DFT results

La5AgS8 in I-4
functional: r2SCAN
shortest Ag–S distance: 2.87 Å
shortest La–S distance: 2.88 Å